Crystal	Case	Method	Remark	Result
atomic Cl adsorbed on Si-terminated tetragonal MoSi2(112)	-	rev-vdW-DF2	this method missed its lab check on binding energies	adsorption free energy in the harmonic approximation at 200 °C and 10 Pa -2.80 eV; adsorption free energy in the harmonic approximation at 300 °C and 10 Pa -2.60 eV; adsorption free energy in the harmonic approximation at 400 °C and 10 Pa -2.40 eV
Ru atom dissolved interstitially in amorphous Al₃O₃N	Fermi energy at midgap	PBEsol on r2SCAN geometries	not checked against measurements; a learned potential made the glass	energetically favoured charge state 1 e
bcc-Mo(110)/B1-TaC(001)/bcc-Mo(110) trilayer with 4 atomic layers of TaC	bottom/middle/top, surface cell ratio 7:5:7, ε_max = 0.8%, in-plane rotation of close-packed rows between adjacent crystals 9° (lower interface), 9° (upper interface)	r²SCAN	an idealized interface	Bader charge transfer per unit area, bottom Mo (positive when this Mo donates electrons) 1.9 e/nm²; electrons lost per unit area by the TaC (Bader analysis, negative if gained) -3.9 e/nm²; σ_Bader(Mo, top) 1.9 e/nm²
monoclinic gallium oxide	N(O)–V(O) center, charge +2, spin 1/2, on the O site with 4 Ga at a mean 2.01 Å and the O site with 3 Ga at a mean 1.87 Å, about C1 symmetry, nucleus: Ga with 3 O at 1.84 to 1.87 Å and 1 N at 1.89 Å, 1.89 Å from the atom with the most spin	DD-PBE0 on HSE06 geometries	-	nuclear quadrupole coupling constant (NQCC) of gallium-69 13.2 MHz; site spin magnetisation (Voronoi-cell integration) -0.001 electrons
Pt adatom on free-standing monolayer 2H-WSe₂	-	rev-vdW-DF2	not checked against measurements	formation energy of the neutral defect relative to bulk fcc Pt 3.21 eV
Cl-covered Si(001)-2×1	reaction AsH3(g) + Cl* → AsH2* + HCl(g) (exchange with a surface group; the two bonds swap partners) at a surface Ge atom next to Ge, 2.36 nm² cell	transition-state theory on ωB97M-V//r2SCAN+rVV10	not checked against measurements	log10 of the number of barrier crossings per second per free site from the gas at 1 Torr, 400 °C -3.5; log10 of the number of barrier crossings per second per free site from the gas at 1 Torr, 600 °C -2.1; log10 of the number of barrier crossings per second per free site from the gas at 1 Torr, 800 °C -1.2; log10 of the number of barrier crossings per second per free site from the gas at 1 Torr, 1000 °C -0.5
GeH₄ + CH₃OH → GeH₃OCH₃ + H₂ TS (protolysis, gas phase)	singlet pathway	ωB97X-D3(BJ)	-	imaginary-mode wavenumber (magnitude) 1313 1/cm; r_Ge–H (extra reactant–reactant bond) 2.04 Å; Mayer bond order (MBO) of the additional Ge–H bond linking the reactants 0.13; net Hirshfeld charge on the first reactant moiety -0.04 e
N dopant at the O site of amorphous In-Ga-O with cation ratio In:Ga = 1:5	on a threefold-coordinated O site with Ga (1.83, 1.85 Å) and In (2.13 Å) neighbors in the pristine host	HSE06	a learned potential made the glass; not checked against measurements, and a related check on crystals missed; one site in one model	ε(−/+) − Ev 1.87 eV